{"compound": "H2O adsorbed on bare tetragonal SrTiO3(001) with SrO termination", "system": "coverage 0.83 per nm², reacted: split into OH (on Sr) and H (on O), 1 O-H bond opened", "method": "rev-vdW-DF2//r2SCAN+rVV10", "remark": "the real surface's reconstruction is left out; other products may be lower", "reactive chemisorption energy, gas-phase reference (negative = exothermic) [eV]": -1.36}